DFT results

* NbSi (0 0 1) [P2₁3], 10.0 Å film: optB88-vdW work function Φ 3.9 eV
* Y2ZrN3 [I4/mmm], neutral Zr vacancy, 30-atom cell: DFT-HSE06 density of states within about 0.4 eV of the Fermi energy 0.100 states/eV per atom
* Sc₂Zr₃C₄ [C2/m], Ta(Zr) center (6-fold site), 1 in 9: DFT-PBEsol density of states within about 0.4 eV of the Fermi energy 0.370 states/eV per atom
* MgAgCl₃ [R3̄], V(Ag)⁰ center, 40-atom cell, from the pure elements: r²SCAN+D4 formation enthalpy 1.2 eV
* CaMgP [I4/mmm]: DFT-PBEsol bulk elastic modulus 59 GPa
* PtNi₂ (1 0 0) [C2/m], 7.7 Å film: DFT-HSE06 (remark: doubtful: it includes the strain energy of another functional's geometry) surface energy σ 1.6 J/m²
* PtPd₁₂Bi₃ [P4/mmm], V(Pd)⁰ center (site 3 of 5), 32-atom cell: DFT-r2SCAN density of states within about 0.4 eV of the Fermi energy 0.677 states/eV per atom
* HfPd14Al [P4/mmm]: DFT (LDA) density of states within about 0.4 eV of the Fermi energy 0.999 states/eV per atom
* Pd₇CuAs₂ (1 0 0) [I4/mmm], 7.9 Å film: DFT-PBEsol density of states within about 0.2 eV of the Fermi energy 0.578 states/eV per atom
* Zr₂RuRh [Amm2]: BLYP (remark: doubtful: the cell and its end members may not have kept one structure) formation energy referenced to the Cmcm phases of ZrRh and ZrRu -19.68 meV per atom
* YMnSiN, (100)-oriented film, about 7 Å thick (on the ordered crystal's own axes), with Ni for the outermost Mn: DFT (LDA) density of states within about 0.2 eV of the Fermi energy 0.377 states/eV per atom, spin polarization ratio near the Fermi energy 13.38 %, largest local magnetic moment (spin contribution) 1.690 μ_B
* Sc3RuPt2 [P4/mmm], (110) surface, 4.6 Å film: HSEsol (remark: doubtful: it includes the strain energy of another functional's geometry) surface energy σ 1.8 J/m²
* MgIrRhAl [F4̄3m], Al(Rh)⁰ center, 32-atom cell: HSE12s density of states within about 0.4 eV of the Fermi energy 0.178 states/eV per atom
* Sb₂VO₅ [P1̄], Ge(Sb) center, 1 in 8: DFT-HSE06 (remark: doubtful) calculated largest Eg near the Fermi energy 1.426 eV
* Na5PuO6 [C2/m], neutral Pu-on-Na antisite (site 2 of 3), 36-atom cell: DFT-HSE06 calculated largest Eg near the Fermi energy 1.951 eV, calculated electronic gap between occupied and empty levels 1.951 eV, M_tot per cell 10 μ_B, largest local magnetic moment (spin contribution) 2.979 μ_B
* Y2O2BrI [P4mm], sheet, 1 layer: DFT (LDA) formation energy from the elements -3.2 eV/atom
* Ru₂Ni₃Cu₂ (112̄0) [R3̄m], 3.9 Å film: DFT-PBEsol surface energy σ 2.6 J/m²
* CaIrO₄ [P2₁/c], Os(Ir) center, 1 in 4: HSEsol (remark: doubtful: the cells may be in different spin or electronic states, so their differences needn't come from the stated change) M_tot per cell 5 μ_B, largest local magnetic moment (spin contribution) 1.160 μ_B
* CuAlTe₂ [Pm], free-standing 2D crystal, 3 layers: HSE06+D3 E_vac − E_CBM 3.4 eV
* Sr₂As (1 0 0) [I4/mmm], 4.8 Å film: DFT-HSE06 IP 2.2 eV
* DyY₂PdIn₅ [Amm2]: DFT-PBEsol magnetic moment per atom 0.5 μB/atom
* Ge₉Si₇ [P3m1], As(Ge) center (site 6 of 9), 1 in 27: DFT-PBEsol substitution energy 0.5 eV
* CaCuAs [I41md]: DFT-r2SCAN formation energy from the elements -0.9 eV/atom
* TiPt (1 1 0) [P4/mmm], 9.8 Å film: PET-MAD-S 1.6 (machine-learned potential) surface energy σ 2.2 J/m²